DFT results

A (100)-oriented surface of V₅Al₃ (I4̄m2) (3.7 Å film) was studied in r²SCAN, where its surface energy per unit area equals 2.36 J/m2.
A freestanding sheet of TaCo₂Te₃ (P2₁/m) (2 layers) was studied in rev-vdW-DF2, where its net magnetic moment μ equals 0.21 Bohr magnetons per atom.